At the r2SCAN level, a neutral vacancy on the lithium sublattice (VLi) in rhombohedral LiTl2TiCl6 [R-3] (40-atom supercell, elemental reference states) (remark: doubtful: the run may have ended in a false, metastable or unconverged electronic or spin state) shows a defect formation energy of 1.73 eV.
At the r2SCAN level, a cadmium-on-magnesium substitution (CdMg) in tetragonal MgMn2Rh3 [P4/mmm] (1/4 substitution) (remark: doubtful) shows a total spin moment m_s of the cell of 32.9 μ_B.
According to HSE06, the (100) surface plane of orthorhombic Au2In [Cmc2_1] (6.6 Å thin film) has a computed energy gap of 0.00 eV.
According to r2SCAN, the (110) surface plane of tetragonal Pb4SnTe5 [I4/mmm] (9.6 Å thin film) has a CBM depth below vacuum of 3.64 eV.